compound & case & functional & remark & C_Q (e²qQ/h) of ⁷¹Ga [MHz] \\
\hline
amorphous InGaZnO4 (cooled at 270 K/ps) & Ga atom (bonded to 4 O; 3.91 Å from the defect) at an O vacancy (charge +2; the missing O was bonded to 2 In and 1 Ga; nearest metals Ga at 2.1 Å, In at 2.4 Å, In at 2.8 Å, Ga at 3.5 Å and In at 3.8 Å) & LAK on r²SCAN geometries & such values missed their lab check; a learned potential made the glass; includes a lasting rearrangement of the glass & 22.3 \\